hexagonal Mg₄Ir₂AlSi (P6̄m2) by r2SCAN => states at the Fermi level per eV per atom of its element (Ir 5d) 0.40, states at the Fermi level per eV per atom of its element (Al 3p) 0.73, states at the Fermi level per eV per atom of its element (Si 3p) 0.50
AgMnOS (P4/nmm) by r2SCAN => states at the Fermi level per eV per atom of its element (Ag 4d) 0.14, states at the Fermi level per eV per atom of its element (Mn 3d) 0.33, states at the Fermi level per eV per atom of its element (O 2p) 0.19, states at the Fermi level per eV per atom of its element (S 3p) 0.36
hexagonal Sr₃PdIn₃Ge₂ (P6̄2m) by r2SCAN => states at the Fermi level per eV per atom of its element (Sr 4d) 0.30, states at the Fermi level per eV per atom of its element (Pd 4d) 0.15, states at the Fermi level per eV per atom of its element (In 5s) 0.086, states at the Fermi level per eV per atom of its element (In 5p) 0.39, states at the Fermi level per eV per atom of its element (Ge 4s) 0.018, states at the Fermi level per eV per atom of its element (Ge 4p) 0.39
hexagonal In₃Te (P6₃/mmc) by r2SCAN+rVV10 => states at the Fermi level per eV per atom of its element (In 5s) 0.092, states at the Fermi level per eV per atom of its element (In 5p) 0.29, states at the Fermi level per eV per atom of its element (Te 5s) 0.047, states at the Fermi level per eV per atom of its element (Te 5p) 0.29
orthorhombic Ta₆Mo₅Zn (Immm) by r2SCAN => states at the Fermi level per eV per atom of its element (Ta 5d) 0.55, states at the Fermi level per eV per atom of its element (Mo 4d) 0.57, states at the Fermi level per eV per atom of its element (Zn 3d) 0.036
rhombohedral Y₄NiRh₂ (R3̄m) by r2SCAN => states at the Fermi level per eV per atom of its element (Y 4d) 0.46, states at the Fermi level per eV per atom of its element (Ni 3d) 0.19, states at the Fermi level per eV per atom of its element (Rh 4d) 0.18
Ta3CoGa2C (Fd-3m) by r2SCAN => states at the Fermi level per eV per atom of its element (Ta 5d) 0.45, states at the Fermi level per eV per atom of its element (Co 3d) 0.89, states at the Fermi level per eV per atom of its element (Ga 4s) 0.007, states at the Fermi level per eV per atom of its element (Ga 4p) 0.065, states at the Fermi level per eV per atom of its element (C 2p) 0.096
orthorhombic Mo₂NiB₂ by r2SCAN => states at the Fermi level per eV per atom of its element (Mo 4d) 0.57, states at the Fermi level per eV per atom of its element (Ni 3d) 0.40, states at the Fermi level per eV per atom of its element (B 2p) 0.069
tetragonal MnPdPtZn (I4̄m2) by r2SCAN => states at the Fermi level per eV per atom of its element (Mn 3d) 0.10, states at the Fermi level per eV per atom of its element (Pd 4d) 0.063, states at the Fermi level per eV per atom of its element (Pt 5d) 0.065, states at the Fermi level per eV per atom of its element (Zn 3d) 0.004
trigonal EuAs₂O₆ (P3̄1m) by r2SCAN => states at the Fermi level per eV per atom of its element (Eu 5d) 0.002, states at the Fermi level per eV per atom of its element (Eu 4f) 2.18, states at the Fermi level per eV per atom of its element (As 4s) 0.007, states at the Fermi level per eV per atom of its element (As 4p) 0.001, states at the Fermi level per eV per atom of its element (O 2p) 0.006
MgZrIn (Amm2) by r2SCAN => states at the Fermi level per eV per atom of its element (Zr 4d) 0.78, states at the Fermi level per eV per atom of its element (In 5s) 0.013, states at the Fermi level per eV per atom of its element (In 5p) 0.22
orthorhombic ScTi₃ (Pmm2) by r2SCAN => states at the Fermi level per eV per atom of its element (Sc 3d) 0.34, states at the Fermi level per eV per atom of its element (Ti 3d) 0.71
tetragonal Ti₈CoAg₃ (P4/mmm) by r2SCAN => states at the Fermi level per eV per atom of its element (Ti 3d) 0.57, states at the Fermi level per eV per atom of its element (Co 3d) 0.25, states at the Fermi level per eV per atom of its element (Ag 4d) 0.040
hexagonal Nb₂Ni₃Ga (P6₃/mmc) by r2SCAN => states at the Fermi level per eV per atom of its element (Nb 4d) 1.21, states at the Fermi level per eV per atom of its element (Ni 3d) 0.75, states at the Fermi level per eV per atom of its element (Ga 4s) 0.032, states at the Fermi level per eV per atom of its element (Ga 4p) 0.34
tetragonal Cs₄Hg₃Br₁₀ (I4/mmm) by r2SCAN+rVV10 => states at the Fermi level per eV per atom of its element (Hg 5d) 0.062, states at the Fermi level per eV per atom of its element (Br 4p) 0.11
orthorhombic Y₆Au₅Zn (Cmmm) by r2SCAN => states at the Fermi level per eV per atom of its element (Y 4d) 0.65, states at the Fermi level per eV per atom of its element (Au 5d) 0.069, states at the Fermi level per eV per atom of its element (Zn 3d) 0.010